Computed values

1. RbAuF6 [R-3]: DFT (r2SCAN) V/N 15.6 Å³/atom